DFT results

When Cl4 Cr1 Na2 in P21/c, monoclinic (double counting: following, kelvin: 600) is calculated with PBEsol+DMFT at 600 K, paramagnetic, the paramagnetic DFT+DMFT gap is 2.1 eV, the largest persistent on-site moment along one axis in the paramagnetic DMFT solution is 4.0 μ_B and the largest unscreened (instantaneous) local moment along one axis within DMFT is 4.01 μ_B.

When Ac2 I1 K3 Te4 in Cm, monoclinic is calculated with r2SCAN+rVV10, the magnetic moment is 0.00 Bohr magnetons per atom.

When O6 Os2 Sr1 in P-31m, trigonal is calculated with r2SCAN, the cell volume per atom is 14.0 Å³ per atom.

When Ni5 Sb5 Sc2 Y3 in Imm2, orthorhombic is calculated with r2SCAN, the formation energy is -0.98 eV atom⁻¹.